formula; symmetry; theory; result
LaCo5Ga7 intermetallic; Imm2, #44; r2SCAN; "mean La Bader volume 19.8 Å^3; mean Co Bader volume 13.1 Å^3; mean Ga Bader volume 15.0 Å^3"
BeSe2O5; P-1, #2; r2SCAN+rVV10; me* 1.20 m0
Y2CoRh intermetallic; P4/mmm, #123; r2SCAN; "CIE 1976 lightness 74; a* 1; CIELAB b* -1; chroma C* 1"
SrAg2; Imma; r2SCAN; "mean Sr Bader volume 20.5 Å^3; mean Ag Bader volume 28.0 Å^3"